Simulation summary

compound; case; functional; remark; result
neutral Ni atom interacting with a neutral Ga atom in vacuum; lowest electronic state found; scalar-relativistic r2SCAN; -; highest occupied orbital eigenvalue εH at 2 Å -4.58 eV
gaseous SiCl3(NiPr2)⁺; doublet, cation of: trichloro(diisopropylamino)silane; ωB97X-D3(BJ); -; "centre-to-ligand Si–Cl distance 1.993 Å; r(Si-N) 1.822 Å; smallest angle between two Si–Cl bonds at the same Si atom 111 deg; largest Cl–Si–Cl bond angle 114 deg; Cl-Si-N bond angle (min.) 103 deg; largest angle subtended at Si by Cl and N 113 deg"
perovskite SrTiO3 with 1 V_Ti + 2 V_O per 8 f.u.; lowest arrangement found, stress-free, space group P1, pseudocubic axes a ≤ b ≤ c, single domain at 0 K and fixed strain; PBEsol; "the same calculation in r2SCAN+rVV10 missed its lab check; the cell is polar, so this may be a frozen ferroelectric's response; omits the quantum motion that keeps real SrTiO3 non-polar"; "εr along a between E = −1 and +1 MV/cm 108; P_ind at 1 MV/cm along the less polarizable of +a and −a 9.13 μC/cm²; ESD at 1 MV/cm along a (stiffer bias polarity) 4.10 J/cm³; polarization change ΔP along a under 1 MV/cm applied in the dielectrically softer sense 9.77 μC/cm²; energy storage density at 1 MV/cm along the a axis, in the softer sense 4.52 J/cm³"
gas-phase reaction SiEt(OMe)3 → SiH(OMe)3 + C2H4; -; r2SCAN-D4//PBE0-D3(BJ); not checked against measurements; ΔH_298K for the reaction 142.7 kJ mol⁻¹